Simulation summary

HSE06 on r²SCAN geometries gives an In atom (with a share of the trapped electrons; neighbours O at 2.07, 2.21, 2.27 and 2.46 Å; nearest metal Zn at 2.55 Å; 1.76 Å from the defect) at an O vacancy (charge 0; the missing O was bonded to 1 In and 2 Zn; nearest metals Zn at 1.2 Å, In at 1.8 Å, Zn at 2.5 Å, Zn at 3.3 Å and Zn at 3.3 Å) in amorphous In-Ga-Zn-O (In:Ga:Zn = 2:1:3) (remark: such values missed their lab check, which had only other elements; a learned potential made the glass; the sign means little, as η is near 1) a ¹¹⁵In NQCC (C_Q) of 414 MHz and an electric field gradient asymmetry parameter of 0.91.
PBEsol on HSE06 geometries gives the O_i–Hf_Al center in alpha-Al2O3 (R-3c) (charge 0, spin 1/2, about C1 symmetry, nucleus: Al with 6 O at 1.84 to 2.00 Å, 1.84 Å from the atom with the most spin) (remark: this charge is never the stable one; the isotropic part lacks core polarization) a ²⁷Al isotropic hyperfine coupling constant of -11.6 MHz and a b(²⁷Al) = (A_∥ − A_iso)/2 of 1.02 MHz.
HSE06 on r²SCAN geometries predicts that an O atom (of a hydroxyl; neighbours Ga at 2.02 Å (which has 5 O), Ga at 2.04 Å (6 O), Ga at 2.23 Å (5 O); H at 0.969 Å; 0.97 Å from the defect) at interstitial H (charge -1; as a hydroxyl; nearest metals Ga at 2.4 Å, Ga at 2.5 Å, In at 2.6 Å, Ga at 2.7 Å and In at 2.9 Å) in amorphous In-Ga-Zn-O (In:Ga:Zn = 2:3:1) (remark: such values missed their lab check; a learned potential made the glass; it may ionize in a larger cell; metals trap two of the electrons, and in HSE06 such forms are almost never as stable as charge +1; the sign means little, as η is near 1) has a ¹⁷O NMR quadrupolar coupling parameter C_Q of -6.62 MHz and an electric field gradient asymmetry parameter of 0.92.
harmonic transition-state theory on RPBE//rev-vdW-DF2 gives the reaction Ti(CH3)2Cp2* → Ti(cyclo[CCHCHCHCH])(CH3)2(Cp)* + H* on N/Ti-terminated TiN(100) (remark: the reactant is unbound in this method, so this means little) a log10 k_f(200 °C) in s⁻¹ of -5.1, a log10 k_f(300 °C) in s⁻¹ of -2.2 and a log10 k_f(400 °C) in s⁻¹ of -0.1.
r²SCAN gives Sr-Ta co-doped m-HfO2 (P21/c), 6.25 cat% Sr and 12.5 cat% Ta (stress-free, one quasi-random Hf26Ta4Sr2O64 cell) (remark: not checked against measurements) a ΔE relative to the polar Pca2_1 phase of -69.3 meV per formula unit.
r²SCAN predicts that an O atom (bonded to 2 In and 2 Zn; 3.24 Å from the defect) at an O vacancy (charge +2; the missing O was bonded to 1 In and 3 Zn; nearest metals Zn at 2.4 Å, Zn at 2.5 Å, Zn at 2.7 Å, Zn at 3.1 Å and In at 3.1 Å) in indium zinc oxide (amorphous, 1 In per 5 Zn) (remark: such values missed their lab check; a learned potential made the glass; includes a lasting rearrangement of the glass) has a ¹⁷O NMR quadrupolar coupling parameter C_Q of 3.83 MHz and an electric field gradient asymmetry parameter of 0.55.
HSE06 on r²SCAN geometries predicts that AlP (F-43m) at a substitutional Si doping level of 3.8×10²⁰ cm⁻³ (Al-site dopant fraction x = 1.56%) (periodic array of neutral dopants, at the undoped r2SCAN lattice, no spin-orbit coupling) (remark: this method missed its lab check) has an optical effective mass of the undoped host in the rigid-band approximation at the same electron concentration of 0.375 mₑ and an unscreened plasma energy of the undoped host in the rigid-band approximation at the same electron concentration of 1.18 eV.
r²SCAN gives a N_i center in HfO4Zr (Pc) (net spin 1 μB at charge 0 and 0 μB at charge -1) (remark: other motions may carry the capture; one vibration describes it poorly; such barriers missed their lab check, and real ones can be far lower) a Marcus barrier for conduction-band electron capture by the 0 charge state of 0.17 eV.
r²SCAN+rVV10 gives a wurtzite-structured AlN(0001) thin film with ruthenium (0001) top and bottom electrodes shorted together (8 cation planes thick, hcp Ru strained to fit the film, abrupt single-domain model, with 1/3 H added for each outermost cation at its top interface, polarized toward the top interface, planes counted from the interface that the polarization points away from) (remark: not checked against measurements) a local density of states at the Fermi energy in cation plane 7 of 0.0043 per eV per cation and a local density of states at the Fermi energy in cation plane 8 of 0.015 per eV per cation.
r²SCAN predicts that Al3Sc (Pm-3m) (L12 structure, under a constant hydrostatic pressure of 4 GPa, in tension along [111], other stresses relaxed, stress and strain counted from the hydrostatic state) (remark: past the first instability in r2SCAN) has a ρv² of the slowest elastic wave at 17.5% elongation of 8.2 GPa.
RPBE//rev-vdW-DF2 gives the loss of one F atom from adsorbed MoOF4 to the Mo(110) surface, leaving MoOF3* and F*, at a CO precoverage of 10.7 per nm² (1.12 nm² cell) (remark: it binds differently on the clean surface) a difference in gas-referenced transition-state energy between the covered and clean surfaces (covered − clean) of 3.08 eV.
r²SCAN molecular dynamics predicts that the recoil ejection of GaCl3 from the surface of (110)-oriented GaAs with 8.9 × 10¹⁴ chlorine atoms/cm² added to its bare surface (kick along the outward normal to the group GaCl3 as a whole, which has 1 Ga-Cl bond to the surface and whose Ga lies 1.78 Å below the highest atom, 1.35 nm² cell at 0 K) (remark: not checked against measurements) has an estimated kinetic energy of outward center-of-mass motion of escaped GaCl3 for a recoil of 0.6829 eV of 0.01 eV, an estimated kinetic energy of outward center-of-mass motion of escaped GaCl3 for a recoil of 0.9486 eV of 0.27 eV and an estimated kinetic energy of outward center-of-mass motion of escaped GaCl3 for a recoil of 1.581 eV of 0.88 eV.